Calculated properties

Y2Sc2BiP (I4mm) by r2SCAN -> ΔHf -0.94 eV atom⁻¹
ScNiRu2B (P4/mmm) by r2SCAN -> free-carrier plasma energy without interband screening 4.10 eV, minimum unscreened plasma energy over polarizations 2.61 eV, lowest plasmon frequency 14.26 eV, solar absorptance of an opaque sample 45 %, luminous transmittance of a 10 nm thick film 21 %, spectral extent of optical hyperbolicity 0.00 eV
La3AgO (Cmcm) by r2SCAN+rVV10 -> shear elastic modulus 19.4 GPa, elastic modulus 52.5 GPa, Poisson's ratio 0.35, mass density 7.11 g/cc, K 59.4 GPa, universal anisotropy index (5G_V/GR + KV/KR − 6) 0.23
MnIr3 (I4/mmm) by r2SCAN -> mean Mn Bader volume 9.0 Å³, mean Ir Bader volume 15.6 Å³